At the DFT-r2SCAN level, intermetallic Gd3RhIr2Sn3 (space group P-62m) shows a bulk elastic modulus of 122 GPa.

At the DFT-r2SCAN level, BRu5Si3Y (space group P4/nmm) (treated as non-magnetic) shows a bulk elastic modulus of 210 GPa.

According to r2SCAN+rVV10, rock-salt BrTl has a bulk elastic modulus of 22 GPa. As measured, BrTl (CsCl type, Pm-3m) has a bulk modulus of 22.43 GPa (single crystal, 300 K, adiabatic, ultrasonic pulse).

At the DFT-r2SCAN level, tetragonal InLiO2 shows a bulk elastic modulus of 108 GPa.

According to DFT-r2SCAN, B2 MnNi (space group Pm-3m) has a bulk elastic modulus of 151 GPa.

According to DFT-r2SCAN, intermetallic Sc2RuCd (space group P4/mmm) has a bulk elastic modulus of 94 GPa.

At the DFT-r2SCAN level, Ni4GeSi (space group Pmc21) shows a bulk elastic modulus of 197 GPa.

At the DFT-r2SCAN level, magnesium ruthenium silicide (MgRu2Si) (space group Fm-3m) shows a bulk elastic modulus of 212 GPa.

At the DFT-r2SCAN level, B12La3Si2 (space group Cmmm) shows a bulk elastic modulus of 156 GPa.

At the r2SCAN+U level, cobalt niobium oxide (CoNbO4) (space group I41md) shows a bulk elastic modulus of 237 GPa.

At the r2SCAN+rVV10 level, BiIr2S2Sb (space group P21) shows a bulk elastic modulus of 149 GPa.

At the DFT-PBE level, cobalt manganese sulfide (Co2MnS6) (space group P21/c) shows a bulk elastic modulus of 132 GPa.